## beta-silicon nitride, pair made of an interstitial hydrogen atom and a boron dopant on a silicon site (H_i–B_Si), net magnetization 1 μB (q = -1), 0 μB (q = -2), metastable geometry for q = -1
r²SCAN results
remark: it has rearranged away from the named sites; one charge is never the lowest (negative U); the pair isn't bound at some charges; the carrier changes its orbital on the way; from an extrapolated curve; such barriers missed their lab check, and real ones can be far lower
hole capture barrier Eb (classical, CCD, initial charge state q = -2): 0.22 eV

## 4H-silicon carbide, pair made of a silicon vacancy defect and a fluorine dopant on a carbon site (Vac_Si–F_C), Si at the h site, C at the k site, total moment 1 μB for q = -2 and 0 μB for q = -3, metastable geometry for q = -3
HSE06 results
remark: the carrier changes its orbital on the way; such barriers missed their lab check, and real ones can be far lower
electron capture barrier Eb (classical, CCD, initial charge state q = -2): 0.01 eV
Marcus-theory energy barrier to electron capture, initial charge -2: 0.01 eV

## wurtzite GaN in P63mc, Ge on N's site, net spin 2 μB at charge +3 and 3 μB at charge +2
HSE06 results
remark: one charge is never the lowest (negative U); the same atoms are lower as another defect; the spin is unsure; a lower electronic state was found; the carrier changes its orbital on the way; one vibration describes it poorly; such barriers missed their lab check, and real ones can be far lower
hole capture barrier Eb (classical, CCD, initial charge state q = +2): 0.29 eV

## sapphire (alumina), interstitial gold atom (Au_i), μ_tot(q = +2) = 1 μB, μ_tot(q = +1) = 0 μB
HISS results
remark: the same atoms are lower as another defect; it has rearranged away from the named sites; from an extrapolated curve; such barriers missed their lab check, and real ones can be far lower
hole capture barrier Eb (classical, CCD, initial charge state q = +1): 1.29 eV